{"compound": "amorphous InGaZnO4 of low density (5.24 g/cm³)", "system": "H atom (of a hydroxyl; nearest O at 0.993 and 1.75 Å; its O has Ga at 1.88 Å (which has 4 O), In at 2.15 Å (5 O)) at an O vacancy holding two H (charge +2; as one H on metal and a hydroxyl; the missing O was bonded to 2 In and 2 Zn; nearest metals Zn at 1.9 Å, Zn at 2.0 Å, In at 2.3 Å, In at 2.7 Å and Ga at 3.5 Å)", "method": "LAK on r²SCAN geometries", "remark": "such values missed their lab check, which had only other elements; a learned potential made the glass", "²H QCC (C_Q) [MHz]": 0.209, "quadrupolar asymmetry": 0.14}